Calculations on CrCaO₄(110) surface (I4₁/amd) (7.8 Å thick film) with r2SCAN+rVV10 (remark: doubtful) yield a calculated band gap of 2.57 eV. With LAK, we obtain for Sn₄Si₄C₅Ge₃ (Pm) a density of states within about 0.4 eV of the Fermi energy of 0.101 states/eV per atom.